When Ag2AlAuF6 in #12 is calculated with DFT (r2SCAN), the phonon cutoff frequency is 666 cm-1, the maximum longitudinal phonon frequency at the Gamma point is 666 cm-1, the first moment of the normalized phonon density of states is 257 cm-1, the T_D derived from the average phonon frequency is 494 K, the largest phonon DOS gap is 9 cm-1 and the energy of zero-point lattice vibrations is 47.9 meV/atom.
When Co2O10P3 in #15 is calculated with r2SCAN+U (remark: has imaginary modes; may be too low, without LO-TO splitting), the phonon cutoff frequency is 1173 cm-1.
We ran r2SCAN+rVV10 on C6ON2S4F in Cmc21 and found that its phonon cutoff frequency is 1557 cm-1, its first moment of the normalized phonon density of states is 600 cm-1, its T_D derived from the average phonon frequency is 1151 K, its largest phonon DOS gap is 126 cm-1, its energy of zero-point lattice vibrations is 111.6 meV/atom and its c_v at 298 K is 0.770 J g⁻¹ K⁻¹.
We ran r2SCAN+rVV10 on As4In2MgSn in #121 and found that its phonon cutoff frequency is 304 cm-1, its maximum longitudinal phonon frequency at the Gamma point is 304 cm-1, its first moment of the normalized phonon density of states is 161 cm-1, its T_D derived from the average phonon frequency is 309 K, its largest phonon DOS gap is 48 cm-1 and its energy of zero-point lattice vibrations is 30.0 meV/atom.
When chalcopyrite GeMgSb2 is calculated with r2SCAN+rVV10, the phonon cutoff frequency is 275 cm-1, the maximum longitudinal phonon frequency at the Gamma point is 275 cm-1, the first moment of the normalized phonon density of states is 156 cm-1, the T_D derived from the average phonon frequency is 300 K, the largest phonon DOS gap is 55 cm-1 and the energy of zero-point lattice vibrations is 29.1 meV/atom.
We ran DFT (r2SCAN) on Rh3Te4 in C2/m and found that its phonon cutoff frequency is 193 cm-1, its first moment of the normalized phonon density of states is 129 cm-1, its T_D derived from the average phonon frequency is 247 K, its largest phonon DOS gap is 0 cm-1, its energy of zero-point lattice vibrations is 24.0 meV/atom and its c_v at 298 K is 0.206 J g⁻¹ K⁻¹.
When Ba3CaSi2 in Ibam is calculated with DFT (r2SCAN) (remark: may be too low, without LO-TO splitting), the phonon cutoff frequency is 246 cm-1.
When thallium periodate in #88 is calculated with DFT (r2SCAN), the phonon cutoff frequency is 856 cm-1, the maximum longitudinal phonon frequency at the Gamma point is 856 cm-1, the first moment of the normalized phonon density of states is 298 cm-1, the T_D derived from the average phonon frequency is 573 K, the largest phonon DOS gap is 456 cm-1 and the energy of zero-point lattice vibrations is 55.5 meV/atom.
When DyAgSn in P63mc is calculated with DFT (r2SCAN), the phonon cutoff frequency is 171 cm-1, the first moment of the normalized phonon density of states is 108 cm-1, the T_D derived from the average phonon frequency is 208 K, the largest phonon DOS gap is 0 cm-1, the energy of zero-point lattice vibrations is 20.1 meV/atom and the c_v at 298 K is 0.188 J g⁻¹ K⁻¹.
We ran DFT (r2SCAN) on Mn5Si2 in #92 and found that its phonon cutoff frequency is 428 cm-1, its first moment of the normalized phonon density of states is 227 cm-1, its T_D derived from the average phonon frequency is 436 K, its largest phonon DOS gap is 18 cm-1, its energy of zero-point lattice vibrations is 42.3 meV/atom and its c_v at 298 K is 0.473 J g⁻¹ K⁻¹.
When AsCs2Rb in #194 is calculated with r2SCAN+rVV10 (remark: may be too low, without LO-TO splitting), the phonon cutoff frequency is 107 cm-1.
When K2Mg(SeO3)2 in R-3m is calculated with DFT (r2SCAN), the phonon cutoff frequency is 835 cm-1, the maximum longitudinal phonon frequency at the Gamma point is 835 cm-1, the first moment of the normalized phonon density of states is 324 cm-1, the T_D derived from the average phonon frequency is 621 K, the largest phonon DOS gap is 186 cm-1 and the energy of zero-point lattice vibrations is 60.2 meV/atom.
When CrF4In in #12 is calculated with r2SCAN+U+rVV10, the phonon cutoff frequency is 635 cm-1, the maximum longitudinal phonon frequency at the Gamma point is 626 cm-1, the first moment of the normalized phonon density of states is 273 cm-1, the T_D derived from the average phonon frequency is 523 K, the largest phonon DOS gap is 8 cm-1 and the energy of zero-point lattice vibrations is 50.7 meV/atom.
When Ni2S5Sr2Zr in #12 is calculated with DFT (r2SCAN), the phonon cutoff frequency is 344 cm-1, the first moment of the normalized phonon density of states is 185 cm-1, the T_D derived from the average phonon frequency is 355 K, the largest phonon DOS gap is 16 cm-1, the energy of zero-point lattice vibrations is 34.4 meV/atom and the c_v at 298 K is 0.424 J g⁻¹ K⁻¹.
We ran DFT (r2SCAN) on C4KLaN8Si in #18 and found that its phonon cutoff frequency is 2286 cm-1, its first moment of the normalized phonon density of states is 594 cm-1, its T_D derived from the average phonon frequency is 1139 K, its largest phonon DOS gap is 771 cm-1, its energy of zero-point lattice vibrations is 110.4 meV/atom and its c_v at 298 K is 0.655 J g⁻¹ K⁻¹.
When Cd5OS4 in I-4m2 is calculated with DFT (r2SCAN), the phonon cutoff frequency is 421 cm-1 and the maximum longitudinal phonon frequency at the Gamma point is 395 cm-1.
We ran DFT (r2SCAN) on luzonite-type AlAs4Ga3 and found that its phonon cutoff frequency is 373 cm-1, its maximum longitudinal phonon frequency at the Gamma point is 370 cm-1, its first moment of the normalized phonon density of states is 196 cm-1, its T_D derived from the average phonon frequency is 377 K, its largest phonon DOS gap is 68 cm-1 and its energy of zero-point lattice vibrations is 36.5 meV/atom.
When Gd5Pb3 in #193 is calculated with DFT (r2SCAN), the phonon cutoff frequency is 145 cm-1, the first moment of the normalized phonon density of states is 83 cm-1, the T_D derived from the average phonon frequency is 159 K, the largest phonon DOS gap is 0 cm-1, the energy of zero-point lattice vibrations is 15.5 meV/atom and the c_v at 298 K is 0.140 J g⁻¹ K⁻¹.
When O6Rh3Sc in #65 is calculated with DFT (r2SCAN) (remark: has imaginary modes; may be too low, without LO-TO splitting), the phonon cutoff frequency is 751 cm-1.
We ran r2SCAN+rVV10 on In2SSe3Zn in #1 and found that its phonon cutoff frequency is 327 cm-1, its maximum longitudinal phonon frequency at the Gamma point is 327 cm-1, its first moment of the normalized phonon density of states is 156 cm-1, its T_D derived from the average phonon frequency is 299 K, its largest phonon DOS gap is 48 cm-1 and its energy of zero-point lattice vibrations is 29.0 meV/atom.
When lithium tantalate in #2 is calculated with DFT (r2SCAN), the phonon cutoff frequency is 808 cm-1, the maximum longitudinal phonon frequency at the Gamma point is 808 cm-1, the first moment of the normalized phonon density of states is 384 cm-1, the T_D derived from the average phonon frequency is 736 K, the largest phonon DOS gap is 0 cm-1 and the energy of zero-point lattice vibrations is 71.3 meV/atom. In experiments on LiTaO3 (trigonal, R3c), the Debye temperature is 527.6 K (298 K, from elastic constants, Hill average of measured adiabatic single-crystal elastic constants).
When NiO6Sr2Te in #87 is calculated with r2SCAN+U, the phonon cutoff frequency is 762 cm-1, the first moment of the normalized phonon density of states is 322 cm-1, the T_D derived from the average phonon frequency is 618 K, the largest phonon DOS gap is 116 cm-1, the energy of zero-point lattice vibrations is 59.9 meV/atom and the c_v at 298 K is 0.434 J g⁻¹ K⁻¹.
We ran DFT (r2SCAN) on Ti2Cu in I4/mmm and found that its phonon cutoff frequency is 305 cm-1, its first moment of the normalized phonon density of states is 190 cm-1, its T_D derived from the average phonon frequency is 365 K, its largest phonon DOS gap is 0 cm-1, its energy of zero-point lattice vibrations is 35.4 meV/atom and its c_v at 298 K is 0.434 J g⁻¹ K⁻¹.
When potassium hexaiodorhenate in #14 is calculated with r2SCAN+rVV10, the phonon cutoff frequency is 174 cm-1, the maximum longitudinal phonon frequency at the Gamma point is 173 cm-1, the first moment of the normalized phonon density of states is 86 cm-1, the T_D derived from the average phonon frequency is 165 K, the largest phonon DOS gap is 18 cm-1 and the energy of zero-point lattice vibrations is 16.0 meV/atom.